With rev-vdW-DF2, we obtain for the CH2C(CH)O adsorbate on Ru(0001) a minimum adsorbate–surface C–Ru distance of 2.02 Å, a minimum adsorbate–surface O–Ru distance of 2.06 Å, a longest carbon-hydrogen bond length in the adsorbate of 1.13 Å, a max. C-C bond length (adsorbate) of 1.48 Å and a r(C–O) within the adsorbate of 1.33 Å.